amorphous InGaZnO4 of low density (5.53 g/cm³), In atom (neighbours O at 2.01, 2.11, 2.16, 2.17 and 2.22 Å; nearest metal Ga at 2.93 Å; 5.87 Å from the defect) at an O vacancy holding one H (charge 0; as H on metal; the missing O was bonded to 1 In, 1 Ga and 1 Zn; nearest metals Ga at 1.7 Å, Zn at 2.2 Å, In at 2.3 Å, Ga at 2.8 Å and Ga at 3.3 Å); DFT (r2SCAN) (remark: a learned potential made the glass; it may ionize in a larger cell; this form is never the stable one in HSE06); net s spin on the atom (in its PAW sphere) 0.007 electrons; net p spin on the atom (in its PAW sphere) 0.002 electrons; net d spin on the atom (in its PAW sphere) 0.001 electrons